Computed values

reduced-density amorphous InGaZnO₄ (ρ = 5.53 g cm⁻³), O atom (bonded to 2 Ga and 1 Zn; 2.84 Å from the defect) at an O vacancy (charge +2; the missing O was bonded to 2 In and 1 Ga; nearest metals In at 2.1 Å, In at 2.5 Å, Ga at 2.6 Å, Ga at 3.2 Å and Zn at 3.6 Å)
functional: HSE06 on r²SCAN geometries
remark: such values missed their lab check; a learned potential made the glass; includes a lasting rearrangement of the glass
¹⁷O quadrupolar coupling constant C_Q: 4.01 MHz